Task: estimate the r2SCAN+U result for CrMgSF5 (space group P-1, triclinic).
Answer: C44 34.3 GPa, C55 23.5 GPa, C66 35.2 GPa, C14 16.5 GPa, C15 0.9 GPa and C16 2.0 GPa